Simulation summary

## C11b NbSi<sub>2</sub>, zirconium atom occupying a niobium lattice site (Zr<sub>Nb</sub>), 1 out of 9
DFT-PBEsol results
energy of substitution: 0.49 eV

## Ga<sub>3</sub>Li (Pm-3m, cubic), zirconium atom occupying a lithium lattice site (Zr<sub>Li</sub>), 1 out of 8
DFT (r2SCAN) results
energy of substitution: -1.07 eV

## ZrSnSe4, In substituting for Sn in a sheet, 1 in 6
DFT (r2SCAN) results
energy of substitution: 0.09 eV

## HgCdS<sub>2</sub> (R3m, rhombohedral), selenium atom occupying a sulfur lattice site (Se<sub>S</sub>) (next to 3 Cd and 1 Hg), 1 out of 14
MACE-MPA-0 (machine-learned potential) results
energy of substitution: -0.02 eV

## Ti<sub>5</sub>WC<sub>6</sub> (P-1, triclinic), chlorine atom occupying a carbon lattice site (Cl<sub>C</sub>) (next to 4 Ti and 2 W), 1 out of 18
DFT-PBE results
remark: doubtful: it includes the strain energy of another functional's geometry
energy of substitution: 1.58 eV

## TaTiSi<sub>2</sub> (Immm, orthorhombic), aluminum atom occupying a silicon lattice site (Al<sub>Si</sub>), +1% biaxial strain in the (010) plane (indexed on the ordered cell), 1 in 16
MACE-MPA-0 (machine-learned potential) results
energy of substitution: 0.06 eV

## YScAlN3 (P3m1), O substituting for N (next to 3 Al and 3 Sc), 1 in 12
SevenNet-l3i5 (machine-learned potential) results
energy of substitution: -2.61 eV

## AlGa<sub>5</sub>N<sub>6</sub> (Cm, monoclinic), phosphorus atom occupying a nitrogen lattice site (P<sub>N</sub>) (site 3 of 6), 1 out of 18
DFT (LDA) results
remark: doubtful: it includes the strain energy of another functional's geometry
energy of substitution: 2.89 eV

## AlGa<sub>5</sub>N<sub>3</sub>P<sub>3</sub> (P3m1, trigonal), oxygen atom occupying a nitrogen lattice site (O<sub>N</sub>) (next to 4 Ga), 1 out of 12
WC results
remark: doubtful: it includes the strain energy of another functional's geometry
energy of substitution: -1.83 eV

## VMoS<sub>4</sub> (P-6m2, hexagonal), tellurium atom occupying a sulfur lattice site (Te<sub>S</sub>) (next to 3 Mo), 1 out of 16
r²SCAN+D3(BJ) results
remark: doubtful: it includes the strain energy of another functional's geometry
energy of substitution: 1.32 eV

## CdPbSSe (R3m, rhombohedral), bismuth atom occupying a lead lattice site (Bi<sub>Pb</sub>), 1 out of 7
DFT-PBEsol results
remark: doubtful
energy of substitution: 0.87 eV

## PtCo<sub>3</sub>Si<sub>4</sub> (R3, rhombohedral), gallium atom occupying a cobalt lattice site (Ga<sub>Co</sub>), 1 out of 12
DFT-PBEsol results
energy of substitution: 3.35 eV

## bütschliite CaK<sub>2</sub>C<sub>2</sub>O<sub>6</sub>, barium atom occupying a potassium lattice site (Ba<sub>K</sub>), 1 out of 8
DFT (LDA) results
energy of substitution: 0.49 eV

## In<sub>3</sub>As<sub>2</sub>Sb (I-4m2, tetragonal), silicon atom occupying an antimony lattice site (Si<sub>Sb</sub>), 1 out of 5
DFT-PBE results
remark: doubtful
energy of substitution: 1.12 eV

## rhombohedral Ca3SiO5 (R3m), N substituting for O (site 6 of 9), 1 in 15
RPBE results
remark: doubtful: it includes the strain energy of another functional's geometry
energy of substitution: 5.19 eV

## Nb<sub>3</sub>CN<sub>2</sub> (P-6m2, hexagonal), molybdenum atom occupying a niobium lattice site (Mo<sub>Nb</sub>) (next to 3 C and 3 N), 1 out of 12
PW91 results
remark: doubtful: it includes the strain energy of another functional's geometry
energy of substitution: 0.44 eV

## TiHf<sub>3</sub>N<sub>2</sub> (Cc, monoclinic), niobium atom occupying a titanium lattice site (Nb<sub>Ti</sub>), 1 out of 6
PET-OMat-S (machine-learned potential) results
energy of substitution: 0.44 eV

## Al<sub>4</sub>CuPt (I422, tetragonal), silicon atom occupying an aluminum lattice site (Si<sub>Al</sub>), 1 out of 16
DFT-PBEsol results
energy of substitution: 0.31 eV

## MoB (C2/c), Mn substituting for Mo, 1 in 14
DFT (r2SCAN) results
energy of substitution: 0.29 eV

## Li<sub>4</sub>NH (C2/c, monoclinic), oxygen atom occupying a nitrogen lattice site (O<sub>N</sub>), 1 out of 4
SevenNet-0 (machine-learned potential) results
energy of substitution: -3.70 eV

## ZnMgO<sub>2</sub> (Cm, monoclinic), manganese atom occupying a magnesium lattice site (Mn<sub>Mg</sub>) (site 1 of 2), 1 out of 9
DFT (LDA) results
remark: doubtful: it includes the strain energy of another functional's geometry
energy of substitution: 2.60 eV

## kesterite SnZnCu<sub>2</sub>Se<sub>4</sub> (I-4, tetragonal), antimony atom occupying a tin lattice site (Sb<sub>Sn</sub>), 1 out of 4
MACE-MPA-0+D3(BJ) (machine-learned potential) results
energy of substitution: 1.06 eV

## Co<sub>2</sub>Mg (P6<sub>3</sub>/mmc, hexagonal), platinum atom occupying a cobalt lattice site (Pt<sub>Co</sub>) (site 2 of 2), 1 out of 24
DFT-PBEsol results
energy of substitution: -1.06 eV

## MnS (R-3m, rhombohedral), copper atom occupying a manganese lattice site (Cu<sub>Mn</sub>), 1 out of 14
DFT (LDA) results
remark: doubtful: it includes the strain energy of another functional's geometry
energy of substitution: 0.35 eV

## TiHf<sub>2</sub>CN<sub>2</sub> (P3m1, trigonal), chlorine atom occupying a carbon lattice site (Cl<sub>C</sub>), 1 out of 4
DFT-PBEsol results
remark: doubtful
energy of substitution: 1.77 eV

## MgKAs (P4/nmm, tetragonal), bismuth atom occupying a magnesium lattice site (Bi<sub>Mg</sub>), 1 out of 8
PET-OMat-S+D3(BJ) (machine-learned potential) results
energy of substitution: 2.48 eV

## hexagonal ReB<sub>2</sub>, phosphorus atom occupying a boron lattice site (P<sub>B</sub>), 1 out of 16
DFT-PBEsol results
remark: doubtful: it includes the strain energy of another functional's geometry
energy of substitution: 1.34 eV

## NbZr<sub>3</sub>Hf<sub>2</sub>N<sub>6</sub> (P3m1, trigonal), vanadium atom occupying a niobium lattice site, 1 out of 4
DFT (r2SCAN) results
remark: doubtful: it includes the strain energy of another functional's geometry
energy of substitution: 1.01 eV

## TiZrHf<sub>2</sub>O<sub>8</sub> (Pm, monoclinic), chlorine atom occupying an oxygen lattice site (Cl<sub>O</sub>) (site 1 of 8), 1 out of 16
DFT (LDA) results
remark: doubtful: it includes the strain energy of another functional's geometry
energy of substitution: 4.02 eV

## cubic SrF<sub>2</sub>, barium atom occupying a strontium lattice site (Ba<sub>Sr</sub>), 1 out of 8
SevenNet-0+D3(BJ) (machine-learned potential) results
energy of substitution: 0.40 eV

## Sn<sub>2</sub>Pb<sub>5</sub>S<sub>4</sub>Se<sub>3</sub> (C2, monoclinic), phosphorus atom occupying a sulfur lattice site (P<sub>S</sub>) (site 1 of 4), 1 out of 8
DFT (r2SCAN) results
remark: doubtful: it includes the strain energy of another functional's geometry
energy of substitution: 1.36 eV

## Ti<sub>3</sub>HfO<sub>8</sub> (Immm, orthorhombic), bismuth atom occupying a titanium lattice site (Bi<sub>Ti</sub>) (site 2 of 2), 1 out of 9
DFT (r2SCAN) results
remark: doubtful: it includes the strain energy of another functional's geometry
energy of substitution: 7.68 eV